Mo_Ni substitution at the Σ3 (112)[1-10] STGB in CsCl-type NiAl (solute coverage of 2.49 nm⁻²) was studied in PBEsol + Landauer transport (remark: the same calculation in r2SCAN missed its lab check on pure metals' clean boundaries; may not be converged), where its solute-induced increase in specific grain boundary resistance equals 0.432 fΩ m², its resistance–area product (RA) equals 0.713 fΩ m², its average probability of electron reflection equals 42.8 % and its G/A (Landauer) equals 0.6001 ×10¹⁵ S/m².
Mo bicrystal (bcc) with C interstitial at its asymmetric Σ27 (1 -4 1)/(-11 -4 5) boundary, 35.4° (site ranked 3 of 67 by stability with a machine-learned interatomic potential (1 = most stable), 0.79 solute atoms/nm²) was studied in r²SCAN + Landauer transport (remark: this method missed its lab check on pure metals' clean boundaries), where its solute-induced increase in specific grain boundary resistance equals 0.012 fΩ m², its resistance–area product (RA) equals 0.957 fΩ m², its average probability that an electron coming from the (1 -4 1) grain is reflected equals 54.2 %, its average probability that an electron coming from the (-11 -4 5) grain is reflected equals 53.5 % and its G/A (Landauer) equals 0.5629 ×10¹⁵ S/m².
O at the asymmetric 86° grain boundary (8 -9 1 5)/(4 -3 -1 -15) in hcp Ru (lowest arrangement found, 3.86 solute atoms per nm²) was studied in r²SCAN + Landauer transport (remark: this method missed its lab check on pure metals' clean boundaries; the solute changed the boundary's structure; a lower structure may exist), where its solute-induced increase in specific grain boundary resistance equals 0.089 fΩ m², its resistance–area product (RA) equals 0.903 fΩ m², its average probability that an electron coming from the (8 -9 1 5) grain is reflected equals 56.9 %, its average probability that an electron coming from the (4 -3 -1 -15) grain is reflected equals 62.5 % and its G/A (Landauer) equals 0.6611 ×10¹⁵ S/m².
Within PBEsol + Landauer transport, interstitial O at the (211) twin boundary in θ-CuAl2 (1.36 solute atoms per nm²) (remark: the same calculation in r2SCAN missed its lab check on pure metals' clean boundaries; may include another fault beside the boundary; may not be converged) is found to have a solute-induced increase in specific grain boundary resistance of 0.055 fΩ m², a resistance–area product (RA) of 0.922 fΩ m², an average probability of electron reflection of 47.6 % and a G/A (Landauer) of 0.5167 ×10¹⁵ S/m².
interstitial N at the Σ7 (321)[-111] symmetric tilt grain boundary in CsCl-type RuAl (solute coverage of 1.0 nm⁻²) was studied in LAK + Landauer transport (remark: the same calculation in r2SCAN missed its lab check on pure metals' clean boundaries; may not be converged), where its solute-induced increase in specific grain boundary resistance equals -0.080 fΩ m², its resistance–area product (RA) equals 1.10 fΩ m², its average probability of electron reflection equals 60.0 % and its G/A (Landauer) equals 0.5459 ×10¹⁵ S/m².
Ru at the Σ11 (113)[1-10] symmetric tilt grain boundary in fcc Ir (substitutional at Ir site, 1.17 solute atoms/nm²) was studied in LAK + Landauer transport (remark: the same calculation in r2SCAN missed its lab check on pure metals' clean boundaries; the solute hardly binds there; the solute's site lies off the boundary plane; may not be converged), where its solute-induced increase in specific grain boundary resistance equals 0.006 fΩ m², its resistance–area product (RA) equals 0.305 fΩ m², its average probability of electron reflection equals 37.9 % and its G/A (Landauer) equals 1.244 ×10¹⁵ S/m².
Within LAK + Landauer transport, the Cu_Ni substitutional defect at the (110) twin boundary of MnP-type NiSi (solute coverage of 2.94 nm⁻²) (remark: the same calculation in r2SCAN missed its lab check on pure metals' clean boundaries; may not be converged) is found to have a solute-induced increase in specific grain boundary resistance of -0.11 fΩ m², a resistance–area product (RA) of 1.07 fΩ m², an average probability of electron reflection of 39.2 % and a G/A (Landauer) of 0.3645 ×10¹⁵ S/m².
Within LAK + Landauer transport, interstitial C at the asymmetric 35.4° grain boundary (1 -4 1)/(-11 -4 5) (Σ27) in fcc Rh (site ranked 117 of 129 from the most stable by a learned potential, 1.09 solute atoms per nm²) (remark: the same calculation in r2SCAN missed its lab check on pure metals' clean boundaries) is found to have a solute-induced increase in specific grain boundary resistance of 0.040 fΩ m², a resistance–area product (RA) of 0.472 fΩ m², an average probability that an electron coming from the (1 -4 1) grain is reflected of 53.1 %, an average probability that an electron coming from the (-11 -4 5) grain is reflected of 52.7 % and a G/A (Landauer) of 1.120 ×10¹⁵ S/m².
Zn at the Σ3 (112)[1-10] symmetric tilt grain boundary in fcc Cu (substituting for Cu, 1.6 solute atoms per nm²) was studied in r²SCAN + Landauer transport (remark: this method missed its lab check on pure metals' clean boundaries; may not be converged), where its solute-induced increase in specific grain boundary resistance equals 0.005 fΩ m², its resistance–area product (RA) equals 0.110 fΩ m², its average probability of electron reflection equals 11.1 % and its G/A (Landauer) equals 1.002 ×10¹⁵ S/m².
Within PBEsol + Landauer transport, interstitial F at the Σ11 (113)[1-10] symmetric tilt grain boundary in fluorite CoSi2 (solute coverage of 1.07 nm⁻²) (remark: the same calculation in r2SCAN missed its lab check on pure metals' clean boundaries; may not be converged) is found to have a solute-induced increase in specific grain boundary resistance of -0.16 fΩ m², a resistance–area product (RA) of 1.71 fΩ m², an average probability of electron reflection of 58.1 % and a G/A (Landauer) of 0.3392 ×10¹⁵ S/m².
Cl_Sc substitution at the Σ5 (210)[001] STGB in Cu3Au-type Al3Sc (solute coverage of 0.89 nm⁻²) was studied in LAK + Landauer transport (remark: the same calculation in r2SCAN missed its lab check on pure metals' clean boundaries), where its solute-induced increase in specific grain boundary resistance equals 0.71 fΩ m², its resistance–area product (RA) equals 2.28 fΩ m², its average probability of electron reflection equals 56.7 % and its G/A (Landauer) equals 0.2485 ×10¹⁵ S/m².
titanium at a Σ3 (112)[1-10] symmetrical tilt grain boundary in face-centered cubic aluminum (substitutional at Al site, 2.56 solute atoms/nm²) was studied in LAK + Landauer transport (remark: the same calculation in r2SCAN missed its lab check on pure metals' clean boundaries; the solute changed the boundary's structure; may not be converged), where its solute-induced increase in specific grain boundary resistance equals 0.291 fΩ m², its resistance–area product (RA) equals 0.642 fΩ m², its average probability of electron reflection equals 47.1 % and its G/A (Landauer) equals 0.7336 ×10¹⁵ S/m².
C at the Σ7 (321)[-111] symmetric tilt grain boundary in bcc W (interstitial, 2.66 solute atoms per nm²) was studied in PBEsol + Landauer transport (remark: the same calculation in r2SCAN missed its lab check on pure metals' clean boundaries; may not be converged), where its solute-induced increase in specific grain boundary resistance equals 0.18 fΩ m², its resistance–area product (RA) equals 1.28 fΩ m², its average probability of electron reflection equals 54.0 % and its G/A (Landauer) equals 0.4204 ×10¹⁵ S/m².